Simulation summary

We ran DFT-r2SCAN on Th4(B12O20)(PO4)4 in P-1 and found that its mean atomic volume is 14 Å^3/atom.